First-principles data

Formula; Symmetry; System; Theory; Remark; Result
gaseous Ru(NMe2)2; -; name: bis(dimethylamido)ruthenium; binary-encounter-Bethe (BEB) theory on Hartree-Fock orbitals with an ωB97M-V threshold; "not checked against measurements; Hartree-Fock's electronic state may differ from DFT's"; "total ionization cross section at an incident electron energy of 50 eV 20.2 Å²; total ionization cross section at an incident electron energy of 70 eV 21.5 Å²; total ionization cross section at an incident electron energy of 100 eV 21.0 Å²; total ionization cross section at an incident electron energy of 200 eV 16.9 Å²; total ionization cross section at an incident electron energy of 500 eV 10.0 Å²; total ionization cross section at an incident electron energy of 1000 eV 6.09 Å²"
layered hexagonal (held flat) Ga0.75Sc0.25N with Lu on 4.17% of the cation sites; -; stress-free, one quasi-random Ga34Sc12Lu2N48 cell; r²SCAN+rVV10; not checked against measurements; "a-axis length 3.439 Å; c lattice parameter 4.575 Å"
an O vacancy in amorphous In-Zn oxide (In:Zn = 1:1); -; 162-atom sample no. 7; HISS; "a learned potential made the glass; not checked against measurements"; +2/0 transition level depth below the conduction band edge, from the global-minimum site of each charge state -0.19 eV
amorphous In-Ga-Zn oxide (In:Ga:Zn = 1:1:4); -; "Zn atom (bonded to 4 O; to 5 O without the defect; 2.54 Å from the defect) at interstitial H (charge -1; as H on metal; nearest metals Ga at 1.5 Å, In at 2.3 Å, Zn at 2.5 Å, Zn at 2.5 Å and Zn at 3.1 Å)"; HSE06 on r²SCAN geometries; "such values missed their lab check; a learned potential made the glass; usually not the lowest form at this charge; includes a lasting rearrangement of the glass"; nuclear quadrupole coupling constant C_Q of ⁶⁷Zn 36.1 MHz
non-crystalline TiO2 with 4.1 surface OH groups per square nanometer; -; "tricarbonyl(trimethylenemethane)ruthenium adsorbed on a full inhibitor layer of 3-hexyne (bound by hexyne + H* → C6H11*; 2.7 per nm²), less one molecule per cell,, 10 Pa gas pressure, 1.46 nm² cell"; transition-state theory on rev-vdW-DF2//r²SCAN+rVV10; "not checked against measurements; one patch of a glass that a learned potential made; with estimated vibrations"; log10 of the fractional coverage of physisorbed or chemisorbed intact molecules in equilibrium with the gas at 250 °C, not counting reactions -8.9
cubic RuAl; Pm-3m; [111] tensile deformation with full transverse and shear relaxation; RPBE; past the first instability in r2SCAN; "tensile Cauchy stress σ at a strain of 15% 20.8 GPa; tensile Cauchy stress σ at a strain of 17.5% 21.0 GPa; tensile Cauchy stress σ at a strain of 20% 20.6 GPa; tensile Cauchy stress σ at a strain of 22.5% 20.6 GPa; tensile Cauchy stress σ at a strain of 25% 20.7 GPa; tensile Cauchy stress σ at a strain of 27.5% 20.7 GPa"
dissociative electron ionisation of an isolated CH2FCF2 molecule into C2HF3⁺, atomic hydrogen and 2 outgoing electrons; -; parent molecule: 1,1,2-trifluoroethyl radical; ωB97M-V//ωB97X-D3(BJ); not checked against measurements; thermochemical threshold at 0 K 11.62 eV
SiO2/Si(001) (model 3); -; "O atom (bonded to 2 Si at 1.62 to 1.64 Å with an angle of 132°; 5.3 Å from the defect's centre; 1.6 Å into the amorphous SiO2 from the interface) at a regular Si-Si bond with added F (charge 0; spin moment 1 μB; 0.5 Å into the Si from the interface) in a stack"; PBEsol ΔSCF on HSE06 geometries; "atoms' shifts narrowly missed their lab check; one small model of the interface; the mean of any spin-split line; the passivant doesn't stay bonded at the defect; the named bond stays whole, and another breaks"; XPS binding-energy shift of O 1s from the same atom's defect-free value -0.08 eV